| Formula | Space group | Method | Incompressibility [GPa] |
|---|---|---|---|
| FeB-type LaSi | Pnma | PET-OMAD-S (machine-learned potential) | 66 |